CsCl-type MgSc(110) surface, 10.1 Å film by r2SCAN -> WF 3.81 eV
ScSn3 in P63/mmc, Lu substituting for Sc, 25% Lu by WC -> average DOS within approximately ±0.4 eV of the Fermi level 0.559 states/eV per atom